Computed values

Calculations on an O atom (bonded to 2 In, 1 Ga and 1 Zn at 1.92 to 2.31 Å) in InGaZnO<sub>4</sub> in a low-density amorphous state at 5.53 g/cm³ (quenched sample no. 2, free of defects) with LAK on r²SCAN geometries (remark: such values missed their lab check; a learned potential made the glass) yield a ¹⁷O quadrupole coupling constant (C_Q) of 3.90 MHz.